AuInSe2 [P3m1] | PBEsol (remark: doubtful) | lattice parameter c: 6.877 Å
defect chalcopyrite cadmium gallium selenide [I-4], +1% biaxial strain parallel to (110) | r²SCAN | lattice parameter c: 10.92 Å | density: 5.092 g/cc | mean nearest-neighbour (NN) spacing: 2.460 Å | shortest Cd–X distance (X in the first shell): 2.662 Å | maximum first-shell bond length around cadmium: 2.671 Å | εzz (z normal to the (110) plane): -0.691 %; vs expt.: unstrained CdGa2Se4 (defect chalcopyrite, I-4): a = 5.73, c = 10.7 Å (298 K), density 5.32 g/cm³
ReMoO6 [P4mm], under uniaxial strain of +2% in the [100] direction | PBEsol | lattice parameter c: 3.792 Å | density: 5.782 g/cc | mean nearest-neighbour (NN) spacing: 1.849 Å | shortest O–X distance (X in the first shell): 1.805 Å | maximum first-shell bond length around oxygen: 1.988 Å | mean lateral strain ε_lat: -0.712 %
CuIn2Te4 [I-4], +2% biaxial strain in the (100) plane | PBEsol | lattice parameter c: 12.26 Å | density: 6.107 g/cc | mean nearest-neighbour (NN) spacing: 2.622 Å | shortest In–X distance (X in the first shell): 2.800 Å | maximum first-shell bond length around indium: 2.817 Å | εzz (z normal to the (100) plane): -2.408 %
Ba2TaRuO6 [P4/mmm], under uniaxial strain of -1% in the [100] direction | r²SCAN | lattice parameter c: 8.126 Å | density: 8.106 g/cc | mean nearest-neighbour (NN) spacing: 2.149 Å | shortest Ta–X distance (X in the first shell): 1.961 Å | maximum first-shell bond length around tantalum: 2.042 Å | mean lateral strain ε_lat: 0.256 %
Co3Ni2Si10 [R-3m], under uniaxial strain of -2% in the [1-100] direction | r²SCAN | lattice parameter c: 46.55 Å | density: 5.077 g/cc | mean nearest-neighbour (NN) spacing: 2.271 Å | shortest Co–X distance (X in the first shell): 2.242 Å | maximum first-shell bond length around cobalt: 2.329 Å | mean lateral strain ε_lat: 0.628 %
HfGe4SiN8 [R3m], +1.6% biaxial strain parallel to (10-10) | r²SCAN | lattice parameter c: 14.55 Å | density: 6.900 g/cc | mean nearest-neighbour (NN) spacing: 1.942 Å | shortest N–X distance (X in the first shell): 1.893 Å | maximum first-shell bond length around nitrogen: 2.074 Å | εzz (z normal to the (10-10) plane): -1.080 %
Nb2Cr2CN [P4mm], under uniaxial strain of +1.5% in the [100] direction | PBEsol | lattice parameter c: 7.193 Å | density: 7.830 g/cc | mean nearest-neighbour (NN) spacing: 2.040 Å | shortest N–X distance (X in the first shell): 1.967 Å | maximum first-shell bond length around nitrogen: 2.243 Å | mean lateral strain ε_lat: -0.408 %
NbTiN2 [P4/mmm], -1% biaxial strain parallel to (100) | PBEsol | lattice parameter c: 4.261 Å | density: 7.144 g/cc | mean nearest-neighbour (NN) spacing: 2.131 Å | shortest N–X distance (X in the first shell): 2.131 Å | maximum first-shell bond length around nitrogen: 2.146 Å | εzz (z normal to the (100) plane): 0.748 %
HfZrC2 [R-3m], under uniaxial strain of -1.2% in the [1-100] direction | PBE | lattice parameter c: 16.25 Å | density: 9.592 g/cc | mean nearest-neighbour (NN) spacing: 2.319 Å | shortest Zr–X distance (X in the first shell): 2.336 Å | maximum first-shell bond length around zirconium: 2.350 Å | mean lateral strain ε_lat: 0.254 %
ScGaN2 [P-4m2], under uniaxial strain of +4.5% in the [100] direction | PBEsol | lattice parameter c: 4.519 Å | density: 4.562 g/cc | mean nearest-neighbour (NN) spacing: 2.011 Å | shortest Sc–X distance (X in the first shell): 2.070 Å | maximum first-shell bond length around scandium: 2.089 Å | mean lateral strain ε_lat: -1.475 %
Bi2VAsO8 [I-4], -0.8% biaxial strain parallel to (110) | PBE | lattice parameter c: 11.72 Å | density: 7.146 g/cc | mean nearest-neighbour (NN) spacing: 1.852 Å | shortest V–X distance (X in the first shell): 1.742 Å | maximum first-shell bond length around vanadium: 1.746 Å | εzz (z normal to the (110) plane): 0.739 %
Zn5S3Se2 [R3m], -1.5% biaxial strain parallel to (10-10) | LDA | lattice parameter c: 46.30 Å | density: 4.944 g/cc | mean nearest-neighbour (NN) spacing: 2.312 Å | shortest Se–X distance (X in the first shell): 2.366 Å | maximum first-shell bond length around selenium: 2.395 Å | εzz (z normal to the (10-10) plane): 1.296 %
Zn5Se4Te [I-4m2], +2% biaxial strain parallel to (100) | PBE | lattice parameter c: 29.62 Å | density: 5.035 g/cc | mean nearest-neighbour (NN) spacing: 2.525 Å | shortest Te–X distance (X in the first shell): 2.644 Å | maximum first-shell bond length around tellurium: 2.661 Å | εzz (z normal to the (100) plane): -1.277 %
MgSnSb2 [R3m] | r²SCAN (remark: doubtful) | lattice parameter c: 22.43 Å
Hf2ZrNb2N5 [I4mm], -0.8% biaxial strain parallel to (100) | PBE | lattice parameter c: 22.42 Å | density: 10.35 g/cc | mean nearest-neighbour (NN) spacing: 2.223 Å | shortest N–X distance (X in the first shell): 2.190 Å | maximum first-shell bond length around nitrogen: 2.315 Å | εzz (z normal to the (100) plane): 0.552 %
strontium aluminum tantalate [P4/mmm], under uniaxial strain of +1% in the [100] direction | PBEsol | lattice parameter c: 7.771 Å | density: 6.605 g/cc | mean nearest-neighbour (NN) spacing: 2.078 Å | shortest Sr–X distance (X in the first shell): 2.578 Å | maximum first-shell bond length around strontium: 2.966 Å | mean lateral strain ε_lat: -0.221 %
InGa2P3 [I-4m2], under uniaxial strain of -3.6% in the [100] direction | r²SCAN | lattice parameter c: 17.16 Å | density: 4.458 g/cc | mean nearest-neighbour (NN) spacing: 2.380 Å | shortest P–X distance (X in the first shell): 2.346 Å | maximum first-shell bond length around phosphorus: 2.519 Å | mean lateral strain ε_lat: 0.830 %
HfTi2Nb2N5 [R-3m], under uniaxial strain of -1.2% in the [11-20] direction | PBEsol | lattice parameter c: 37.83 Å | density: 8.673 g/cc | mean nearest-neighbour (NN) spacing: 2.142 Å | shortest Hf–X distance (X in the first shell): 2.203 Å | maximum first-shell bond length around hafnium: 2.211 Å | mean lateral strain ε_lat: 0.319 %
Cs2LiLuCl6 [R-3m], +1.2% uniaxial strain along [11-20] | LDA | lattice parameter c: 35.31 Å | density: 4.209 g/cc | mean nearest-neighbour (NN) spacing: 2.686 Å | shortest Cl–X distance (X in the first shell): 2.410 Å | maximum first-shell bond length around chlorine: 2.607 Å | mean lateral strain ε_lat: -0.340 %
AgCuIn2Se2S2 [P-4], +1.6% biaxial strain parallel to (100) | PBE | lattice parameter c: 11.93 Å | density: 5.087 g/cc | mean nearest-neighbour (NN) spacing: 2.465 Å | shortest Se–X distance (X in the first shell): 2.486 Å | maximum first-shell bond length around selenium: 2.655 Å | εzz (z normal to the (100) plane): -2.271 %
CdHgTe2 [P-4m2], -1% biaxial strain parallel to (100) | PBEsol | lattice parameter c: 6.425 Å | density: 6.920 g/cc | mean nearest-neighbour (NN) spacing: 2.805 Å | shortest Te–X distance (X in the first shell): 2.801 Å | maximum first-shell bond length around tellurium: 2.815 Å | εzz (z normal to the (100) plane): 0.991 %
wurtzite aluminum antimonide [P6_3mc], +1% biaxial strain parallel to (10-10) | PBE | lattice parameter c: 7.306 Å | density: 4.028 g/cc | mean nearest-neighbour (NN) spacing: 2.699 Å | shortest Al–X distance (X in the first shell): 2.699 Å | maximum first-shell bond length around aluminum: 2.726 Å | εzz (z normal to the (10-10) plane): -0.599 %; vs expt.: unstrained AlSb (F-43m): density 4.3 g/cm³
CuMnSb [I-4m2], +2% biaxial strain parallel to (100) | PBE | lattice parameter c: 6.175 Å | density: 6.907 g/cc | mean nearest-neighbour (NN) spacing: 2.643 Å | shortest Cu–X distance (X in the first shell): 2.643 Å | maximum first-shell bond length around copper: 2.673 Å | εzz (z normal to the (100) plane): -1.681 %
RuCoNiSi6 [P3m1], +1% biaxial strain parallel to (10-10) | PBEsol | lattice parameter c: 9.695 Å | density: 5.304 g/cc | mean nearest-neighbour (NN) spacing: 2.314 Å | shortest Si–X distance (X in the first shell): 2.268 Å | maximum first-shell bond length around silicon: 3.008 Å | εzz (z normal to the (10-10) plane): -1.220 %
W5Ge3 [P63/mcm], -1% biaxial strain in the (10-10) plane | PBEsol | lattice parameter c: 5.092 Å | density: 15.79 g/cc | mean nearest-neighbour (NN) spacing: 2.538 Å | shortest W–X distance (X in the first shell): 2.530 Å | maximum first-shell bond length around tungsten: 3.232 Å | εzz (z normal to the (10-10) plane): 0.991 %
In7PAs6 [R3], -1.5% biaxial strain parallel to (11-20) | PBEsol | lattice parameter c: 10.33 Å | density: 5.584 g/cc | mean nearest-neighbour (NN) spacing: 2.587 Å | shortest In–X distance (X in the first shell): 2.538 Å | maximum first-shell bond length around indium: 2.631 Å | εzz (z normal to the (11-20) plane): 1.210 %
AgCuAl2 [P-6m2], +1% biaxial strain in the (10-10) plane | PBEsol | lattice parameter c: 8.472 Å | density: 6.269 g/cc | mean nearest-neighbour (NN) spacing: 2.619 Å | shortest Al–X distance (X in the first shell): 2.562 Å | maximum first-shell bond length around aluminum: 2.878 Å | εzz (z normal to the (10-10) plane): -0.809 %
SnSi5C4Ge2 [P3m1], +1.5% biaxial strain parallel to (10-10) | PBE | lattice parameter c: 17.62 Å | density: 4.182 g/cc | mean nearest-neighbour (NN) spacing: 2.005 Å | shortest Ge–X distance (X in the first shell): 2.289 Å | maximum first-shell bond length around germanium: 2.436 Å | εzz (z normal to the (10-10) plane): -0.795 %
Nb3VSe4Te4 [P3m1], +2% biaxial strain parallel to (10-10) | PBE+D3(BJ) | lattice parameter c: 25.77 Å | density: 6.986 g/cc | mean nearest-neighbour (NN) spacing: 2.657 Å | shortest Nb–X distance (X in the first shell): 2.594 Å | maximum first-shell bond length around niobium: 2.785 Å | εzz (z normal to the (10-10) plane): -1.194 %
elemental silver [R-3m], under uniaxial strain of -3% in the [1-100] direction | r²SCAN | lattice parameter c: 21.56 Å | density: 10.40 g/cc | mean nearest-neighbour (NN) spacing: 2.842 Å | shortest Ag–X distance (X in the first shell): 2.842 Å | maximum first-shell bond length around silver: 2.964 Å | mean lateral strain ε_lat: 1.252 %; vs expt.: unstrained Ag (fcc, Fm-3m): density 10.53 g/cm³
PbBaZr2O6 [P4/mmm], under uniaxial strain of +1% in the [100] direction | r²SCAN | lattice parameter c: 8.347 Å | density: 7.022 g/cc | mean nearest-neighbour (NN) spacing: 2.261 Å | shortest Zr–X distance (X in the first shell): 2.065 Å | maximum first-shell bond length around zirconium: 2.113 Å | mean lateral strain ε_lat: -0.219 %